Calculated properties

Calculations on In on Ge's site next to a vacancy of Ge in diamond-cubic Ge (Fd-3m) (at the measured lattice, charge -2, spin 1/2, about C2h symmetry, nucleus: Ge with 4 Ge at 2.44 to 2.46 Å, 2.46 Å from the atom with the most spin, mean of 4 alike) with hybrid DFT (HSE06) (remark: probably depends on the cell's size; sensitive to the k-mesh) yield a spin density integrated over the atom's Voronoi cell of 0.022 electrons, a s contribution to the site's PAW-sphere spin magnetisation of 0.001 electrons, a p-orbital spin population in the atom's PAW sphere of 0.012 electrons and a d-orbital spin population in the atom's PAW sphere of 0.001 electrons.
With HSE06-D3(BJ)//r2SCAN+rVV10, we obtain for the etch step (*N)2Si(OH)2 + H2O(g) → (*N)Si(OH)3 + *NH (H2O breaking the Si-N back bond; once the site has reacted with 1 H2O) on amorphous Si3N4 functionalized with NH2 (4.3/nm²) and NH (4.3/nm²) (reacting Si: initial d(Si-O) = 1.65, 1.66 Å, d(Si-N) = 1.74, 1.74 Å, 1.74 Å bond broken, 1.16 nm² supercell) (remark: one patch of a glass that a learned potential made; one site of one small amorphous model; the surface is metastable, as it has a lower form) a calculated electronic band gap of the thin slab prior to the step, with surface states included of 4.32 eV, a HOMO level of the slab before the etch step (E_vac = 0) of -5.19 eV and a LUMO level of the slab before the etch step (E_vac = 0) of -0.87 eV.
With rev-vdW-DF2, we obtain for the reaction HfF* + H* → Hf* + HF* on Si-terminated HfSi(210) (axes b < c < a) (remark: this method puts whole depositions too far uphill) a surface reaction energy ΔE, each adsorbate in its own cell of 2.32 eV.
With hybrid DFT (HSE06), we obtain for the chlorine-zirconium pair (Cl_O–Zr_Al) in corundum (Al2O3) (charge 0, spin 1, about C1 symmetry, nucleus: Al with 5 O at 1.77 to 2.04 Å and 1 Cl at 2.11 Å, 4.0 Å from the atom with the most spin) (remark: the ground state is unsure) an e²qQ/h of ²⁷Al of -6.79 MHz, a η_EFG of 0.67, a spin density integrated over the atom's Voronoi cell of 0.020 electrons, a s contribution to the site's PAW-sphere spin magnetisation of 0.007 electrons, a p-orbital spin population in the atom's PAW sphere of 0.007 electrons and a d-orbital spin population in the atom's PAW sphere of 0.003 electrons.
Calculations on the aluminum-carbon pair (Al_Si–C_Si) in 4H-SiC (4H polytype, charge 0, spin 1/2, on the quasi-cubic site of Si and the quasi-cubic site of Si, about C1 symmetry, nucleus: C with 1 C at 1.59 Å, 2 Si at 1.94 Å and 1 Al at 2.16 Å, with the most spin) with hybrid DFT (HSE06) yield a smallest-magnitude principal value of the ¹³C hyperfine tensor of 3.45 MHz, an intermediate-magnitude principal value of the ¹³C hyperfine tensor of 4.44 MHz, an A(¹³C) principal value (largest in magnitude) of 125 MHz and a core-polarization contribution to the ¹³C isotropic hyperfine coupling constant of -46.9 MHz.
Calculations on the gas-phase proton-transfer reaction Hf(CH3O)Cl3 + CH3OH → Hf(CH3O)2Cl2 + HCl with r2SCAN-D4//ωB97X-D3(BJ) (remark: the same calculation in ωB97M-V missed its lab check on activation energies; the saddle lies below the separated products) yield a singlet TS enthalpy relative to isolated reactants (T = 298 K) of -2.7 kJ mol⁻¹.
With ωB97M-V/SMD//B3LYP-D4 with 12 explicit outer waters and a learned potential's vibrations, we obtain for the aqueous conversion of [Pb(C2H7NO)(OH)(H2O)]⁺ (seesaw, singlet, ligand bound by 1 alcohol OH and 1 amine N, protonated at coordinated alcohol O) to [Pb(C2H7NO)(OH)(H2O)2]⁺ (seesaw, singlet, ligand bound by 1 amine N, protonated at alcohol O) (balanced by liquid water; ligand, in any protonation state: ethanolamine) (remark: not checked against measurements; unsure by about 10 kJ/mol) a standard Gibbs energy change at 25 °C of 20.0 kJ mol⁻¹.
Calculations on the titanium-nitrogen pair (Ti_Hf–N_i) in monoclinic HfO2 (charge +1, atom: N with 2 O at 1.44 to 1.48 Å, 1 Ti at 2.01 Å and 2 Hf at 2.64 to 2.94 Å, part of the defect) with r2SCAN ΔSCF (remark: such values missed their lab check) yield a N 1s core-level shift with respect to N_O in the -1 charge state of 5.68 eV, an initial-state component of the N 1s XPS chemical shift, referenced to nitrogen substituting for oxygen in the -1 charge state of 5.33 eV and a core-hole screening contribution to the N 1s binding-energy shift with respect to substitutional N_O with charge -1 of 0.35 eV.
Calculations on Me3SiCl on pristine IrO2(110) (coverage 0.83 per nm², reacted: split into SiC2H6Cl (on Ir and O) and CH3 (on Ir), 1 Si-C bond opened) with r2SCAN+rVV10 (remark: this method missed its lab check; the thin slab distorts; other products may be lower) yield a reaction energy for chemisorption from the gas, with reaction at the surface (negative = exothermic) of -4.50 eV.
Calculations on the gas-phase proton-transfer reaction Hf(CH3O)(OH)3 + H2O → Hf(OH)4 + CH3OH with transition-state theory with Eckart tunneling on ωB97M-V//ωB97X-D3(BJ) (remark: this method missed its lab check on rates; overstated, as the saddle lies below the reactants) yield a common logarithm of the limiting high-pressure reaction probability per collision at 100 °C of -4.4, a common logarithm of the limiting high-pressure reaction probability per collision at 200 °C of -4.6, a common logarithm of the limiting high-pressure reaction probability per collision at 300 °C of -4.7 and a common logarithm of the limiting high-pressure reaction probability per collision at 400 °C of -4.7.
With DFT (r2SCAN), we obtain for vacancy-mediated germanium diffusion in TiRu (Pm-3m) (replacing titanium, with a titanium-site vacancy as its partner) a net Bader charge of the Ge atom in the transition state of -0.01 e, a μ(Ge) at the transition state of 0 μ_B, a defect relaxation volume in the saddle-point configuration of -3.1 Å³, a shortest Ge–Ru separation in the transition-state geometry of 2.63 Å and a shortest Ge–Ti separation in the transition-state geometry of 3.00 Å.
Calculations on atomic N on the Al-terminated γ-TiAl(110) surface (indices of the four-atom cell, the most weakly bound atom of an adsorbed layer of 4.4 N atoms/nm² (3 per cell), with the others left on the surface, most stable site) with rev-vdW-DF2 yield a height h of N above the top atoms of the bare surface of 0.63 Å, a distance between N and the closest Al atom of 1.83 Å, a distance between N and the closest Ti atom of 1.89 Å, a shortest distance from this nitrogen atom to another nitrogen atom of the layer of 3.15 Å and a partial charge on N from Bader analysis of -1.96 e.
With RPBE//r2SCAN+rVV10, we obtain for the reaction Ag(Me2amd)* → Ag vacancy + Ag(Me2amd)(g) (Me2amd = N,N'-dimethylacetamidinate) at a top Ag atom (originally bonded to 4 Cl) on AgCl(100) facet (surface unit cell of 1.81 nm²) (remark: not checked against measurements; the whole slab distorted, so it may not be the real surface) an etch product desorption energy of 1.07 eV.
Calculations on one aluminum atom adsorbed on a 1T-phase PtSe2 monolayer with HSE06+D3(BJ)//r2SCAN+rVV10 (remark: the same calculation in r2SCAN+rVV10 missed its lab check on metal adatoms; may depend on the cell and k-mesh) yield an atomic adsorption energy with respect to the isolated atom (negative means binding) of -1.943 eV.
With DFT (r2SCAN), we obtain for an O atom (bonded to 2 Ga; 3.75 Å from the defect) at an O vacancy (charge 0; the missing O was bonded to 3 Ga; nearest metals Ga at 1.4 Å, Ga at 1.7 Å, Ga at 2.3 Å, Ga at 3.3 Å and Ga at 3.4 Å) in amorphous Ga2O3 (remark: such values missed their lab check; a learned potential made the glass; includes a lasting rearrangement of the glass) an electric quadrupole coupling constant C_Q of the O-17 nucleus of 5.82 MHz and a quadrupolar asymmetry of 0.80.
With rev-vdW-DF2, we obtain for the band of the symmetric Co-C stretch of CH bonded to two C and Co (one mode per cell) at the reacting site after the step CoCp(CO)2 → Co(C5H5)(CO)* + CO* on bare Ru(0001) (1.0 nm² cell) (remark: the product may have lower forms) a mean bond distance of the stretching bonds of 2.074 Å.